Computed values

We ran WC on PtNi5 [#65] (+2% uniaxial deformation along [001]) and found that its near-Fermi-level density of states (DOS, window half-width ≈ 0.2 eV) is 1.669 states/eV per atom, its spin polarization around the Fermi energy is -74.27 % and its highest spin moment of any atom is 0.711 μ_B.

We ran r2SCAN+D4 on fluorite-type Al2Cu [#225] and found that its near-Fermi-level density of states (DOS, window half-width ≈ 0.2 eV) is 0.267 states/eV per atom and its mean Fermi speed is 11.89 10⁵ m/s.

We ran PBE on TiNbCo4 [F-43m] (+1.5% biaxial strain in the (001) plane, other dimensions held) and found that its near-Fermi-level density of states (DOS, window half-width ≈ 0.2 eV) is 1.488 states/eV per atom, its spin polarization around the Fermi energy is -18.07 %, its highest spin moment of any atom is 0.508 μ_B, its strain energy per atom is 7.949 meV per atom and its average in-plane normal stress (+ tensile, − compressive) is 6.651 GPa.

When RbCu4S3 [#123] is calculated with WC, the near-Fermi-level density of states (DOS, window half-width ≈ 0.2 eV) is 0.480 states/eV per atom.

We ran r2SCAN+rVV10 on Cr3Si-type Nb3Sb (remark: doubtful) and found that its near-Fermi-level density of states (DOS, window half-width ≈ 0.2 eV) is 0.417 states/eV per atom.

When Ag2P [#191] is calculated with r2SCAN, the near-Fermi-level density of states (DOS, window half-width ≈ 0.2 eV) is 0.358 states/eV per atom and the mean Fermi speed is 7.839 10⁵ m/s.

When Si2CGe [#160] (biaxially strained by +1.5% in the (0001) plane) is calculated with PBEsol, the near-Fermi-level density of states (DOS, window half-width ≈ 0.2 eV) is 0.090 states/eV per atom, the strain energy per atom is 4.547 meV per atom and the average in-plane normal stress (+ tensile, − compressive) is 2.938 GPa.

We ran RPBE on MoCoNiSi6 [#107] and found that its near-Fermi-level density of states (DOS, window half-width ≈ 0.2 eV) is 0.344 states/eV per atom.